Simulation summary

## Pd$_{4}$Pt$_{5}$ (Immm)
DFT-r2SCAN results
Pd 4d orbital occupancy per atom: 9.2
palladium 4d band centre (filled states only, Fermi level at zero): -2.71 eV
Pt 5d orbital occupancy per atom: 8.9
platinum 5d band centre (filled states only, Fermi level at zero): -3.29 eV